Computed values

[r2SCAN+rVV10] HfZrSe3S3 (No. 6): volume = 22.0 Å³ per atom